Computed values

SOGGA gives a Zn₂HgMg₂Se₅(100) slab (I4̄m2) (4.1 Å slab) an ionization energy of 5.5 eV.
LDA predicts that a CdCa₂As₂(010) slab (Cmc2₁) (16.2 Å slab) has an ionization energy of 3.4 eV.
r²SCAN+D3(BJ) gives a K₂CsAsO₄(100) slab (I4̄2m) (15.9 Å slab) an ionization energy of 5.5 eV.
PBEsol predicts that a RhNaRb₂Cl₆(101̄0) slab (P3̄m1) (18.0 Å slab) has an ionization energy of 5.2 eV.
HISS gives a sheet of ZrSnSe4 (remark: doubtful) an ionization energy of 6.2 eV.
r2SCAN predicts that a GaCd₂CuS₄(010) slab (Cm) (7.8 Å slab) has an ionization energy of 5.2 eV.
rVV10 gives a sheet of BiSeBr (P3m1) (2 monolayers) (remark: doubtful) an ionization energy of 5.9 eV.
HSEsol gives a CaCs₂ClI₃(010) slab (Immm) (12.1 Å slab) an ionization energy of 6.3 eV.